DFT results

LDA on r²SCAN+rVV10 geometries gives a shorted MIM structure with cobalt-terminated CoAl(001) plates and a (001)-oriented P4mm PbTiO3 insulator (17 cation planes with PbO outermost, CoAl (structure type CsCl) strained to the film's in-plane cell, sharp-interface monodomain model) (remark: the same calculation in HSE06 missed its lab check; sensitive to spin; carriers spilled into the film in r2SCAN+rVV10, so barriers and fields reflect a pinned band edge, not the interface) an electron SBH at the interface on the tail side of the polarization vector of 0.53 eV, an electron Schottky barrier height with polarization pointing toward the interface of -0.19 eV, a hole barrier Φh at the interface with negative bound polarization charge of 1.09 eV and a φBp at the interface where P points from the film into the electrode of 1.81 eV.